crystal  space group  case  functional  remark  result
trigonal niobium subnitride  P-31m  Ta interstitial migration  PBEsol on r2SCAN geometries  not checked against measurements; a lower, disordered structure isn't counted; a lower path may be missing  migration barrier (within the (001) plane) 0.77 eV; solution energy at the highest saddle (against bulk Ta) 8.59 eV; migration barrier as a true interstitial, never resting on a host atom's site 0.41 eV
a-InGaZnO (In:Ga:Zn = 5:1:6)  -  Ga atom (with a share of the trapped electrons; neighbours O at 1.88, 1.91, 2.04 and 2.12 Å; nearest metal In at 2.75 Å; 2.75 Å from the defect) at interstitial H (charge -1; as a hydroxyl; nearest metals Zn at 2.4 Å, Zn at 2.4 Å, Zn at 2.4 Å, Ga at 2.6 Å and In at 2.7 Å)  LAK ΔSCF on r2SCAN geometries  not checked against measurements; a learned potential made the glass; it may ionize in a larger cell; metals trap two of the electrons, and in HSE06 such forms are almost never as stable as charge +1; includes a lasting rearrangement of the glass; without the cell's charged background, about 0.2 eV higher per unit of positive charge  core-level Ga 2p binding-energy shift (relative to its element's mean in the defect-free film) -1.16 eV
Ca/W co-doped tetragonal ZrO2 (P42/nmc) with 3.12% Ca and 3.12% W on the cation sites  -  unstressed, disorder represented by a single Zr30CaWO64 quasirandom cell  r2SCAN+rVV10  this method missed its lab check  energy relative to the polar Pca21 phase 12.0 meV per formula unit
reaction Ru(CH3)Cp(CO)2* → Ru(CH2)Cp(CO)2* + H* on Ru(0001) precovered with 7.5 CO per nm²  -  surface cell area 1.59 nm²  rev-vdW-DF2  this method missed its lab check on clean surfaces' barriers  activation barrier from the adsorbed reactant 0.36 eV; energy of the transition state relative to the gas-phase reactant -2.18 eV; energy of the transition state less that on the clean surface, both relative to the gas 0.34 eV
isolated Cd atom on defective free-standing ML InSe (one V_Se, upper face)  -  -  r2SCAN+rVV10  not checked against measurements  barrier to pass through the sheet from where it lands (from above) 1.24 eV; barrier to pass through the sheet from where it lands (from below) 1.08 eV
β-phase Si3N4(0001) with surface group densities of 6.0 nm⁻² (NH2) and 6.0 nm⁻² (NH)  -  reaction N-H* + HfI4 → N-HfI3* + HI (first ligand exchange), 1.50 nm² surface cell  r2SCAN+rVV10  not checked against measurements  adsorption energy before reaction (negative if bound) -1.19 eV
amorphous indium zinc oxide with an atomic In:Zn ratio of 2:1  -  O atom (bonded to 3 In and 1 Zn; 2.77 Å from the defect) at an O vacancy (charge +2; the missing O was bonded to 3 In; nearest metals In at 2.3 Å, In at 2.7 Å, In at 2.8 Å, Zn at 2.9 Å and Zn at 3.0 Å)  HSE06 on r2SCAN geometries  such values missed their lab check; a learned potential made the glass; includes a lasting rearrangement of the glass  quadrupole coupling C_Q of ¹⁷O 1.86 MHz
diffusion of the interstitial H in bulk IrAl  -  -  RPBE  the same calculation in r2SCAN missed its lab check  migration barrier 0.55 eV